| Formula | Space group | System | Functional | Remark | Result |
|---|---|---|---|---|---|
| Ti$_{3}$AgAl$_{4}$ | P2/m | neutral aluminum-site vacancy (next to 2 Ag, 4 Al and 6 Ti), 32-atom cell | HSE06 hybrid DFT | - | density of states within about 0.4 eV of the Fermi level 0.540 states/eV per atom |
| Sc$_{2}$TiZnN | P4/mmm | neutral native nitrogen interstitial, 30-atom cell | BLYP | - | density of states within about 0.4 eV of the Fermi level 0.561 states/eV per atom |
| MgLaSn | P6$_{3}$/mmc | - | HSE06 hybrid DFT | - | density of states within about 0.4 eV of the Fermi level 0.216 states/eV per atom |
| Sc$_{4}$InGeC$_{2}$ | P-6m2 | neutral indium on the scandium site (site 1 of 2), 32-atom cell | HSE06 hybrid DFT | - | density of states within about 0.4 eV of the Fermi level 0.232 states/eV per atom |
| Pd8Ga2Ge | Immm | neutral O interstitial, 33-atom cell | r2SCAN meta-GGA | - | density of states within about 0.4 eV of the Fermi level 0.375 states/eV per atom |
| ScTiGe | P4/nmm | - | MS-PBEl | - | density of states within about 0.4 eV of the Fermi level 0.806 states/eV per atom |
| Co2Ni2PdPt5Cu6 | P1 | - | r2SCAN meta-GGA | - | density of states within about 0.4 eV of the Fermi level 0.755 states/eV per atom; spin polarisation near the Fermi level -38.61 %; largest spin moment on one atom 2.114 μB; energy of mixing from Co2Ni3Pt5Cu6 and Co2Pd3Pt5Cu6 in the P1 structure 14.75 meV/atom |
| ordered In$_{1.5}$Al$_{0.5}$NAs | Pm | neutral arsenic on the aluminum site (4-fold site), 32-atom cell | DFT-LDA | - | density of states within about 0.4 eV of the Fermi level 0.111 states/eV per atom |
| Ir3CoSi2 | Pmc21 | neutral Ir vacancy (next to 8 Ir and 5 Si), 24-atom cell | HSEsol | - | density of states within about 0.4 eV of the Fermi level 0.302 states/eV per atom; spin polarisation near the Fermi level 7.60 %; net spin moment of the cell 7.437 μB; largest spin moment on one atom 2.139 μB |
| Y$_{2}$BiO$_{2}$ | I4/mmm | yttrium-site cadmium, 25% Cd | DFT-LDA | - | density of states within about 0.4 eV of the Fermi level 0.237 states/eV per atom |
| Ni$_{9}$Al$_{3}$C | P4/mmm | aluminum-site lead (site 1 of 2), 16.7% Pb | OFR2 | doubtful: the average over energy may be far from the value at the Fermi level itself, and can even change the other way | density of states within about 0.4 eV of the Fermi level 0.605 states/eV per atom |
| HfNb$_{3}$C$_{4}$ | Cmmm | niobium-site scandium (site 1 of 2), 1 in 12 | r2SCAN meta-GGA | - | density of states within about 0.4 eV of the Fermi level 0.301 states/eV per atom |